Cu (space group Fm-3m), cleavage through a sheet of Al on Cu sites in the (111) plane, 18.09 Al per nm² or 1 per primitive cell of the plane, neutral cell, cut between atomic planes 2.06 Å apart
functional: RPBE on rescaled r²SCAN geometries
remark: not checked against measurements
relaxed W_sep (total for the two surfaces): 1.917 J/m²

Rh (space group Fm-3m), cleavage through a sheet of Sb on Rh sites in the (111) plane, 4.0 Sb per nm² or 1 per 4 primitive cells of the plane, neutral cell, cut between atomic planes 2.19 Å apart
functional: r2SCAN
remark: not checked against measurements
relaxed W_sep (total for the two surfaces): 3.56 J/m²